Computed values

r²SCAN+rVV10 with HSE06 band edges gives substitutional antimony on the tellurium site (SbTe) in Ta₆O₁₃(TeO₃)₂ (P6₃/m, hexagonal) (Δμ at the growth limit of lowest defect ΔH_f) a formation energy with Fermi level at valence band top (charge +3) of -4.21 eV, a formation energy with Fermi level at valence band top (charge +2) of -1.78 eV, a formation energy with Fermi level at valence band top (charge +1) of -1.07 eV, a formation energy with Fermi level at valence band top (charge 0) of 1.34 eV and a formation energy with Fermi level at valence band top (charge -1) of 3.14 eV. r²SCAN with HSE06 band edges gives Nd on Na's site in Na3Cd2AsO6 (C2/m) (site 4g at 0 0.34 0) a unpaired electrons outside 4f shells (charge +2) of 0.00, a unpaired electrons outside 4f shells (charge +1) of 1 and a unpaired electrons outside 4f shells (charge 0) of 0.00.